Q: What does HSE06 give for monoclinic La6CO5 [C2/m, No. 12] (remark: doubtful: it includes the strain energy of another functional's geometry)?
A: The formation enthalpy is -2.47 eV/atom.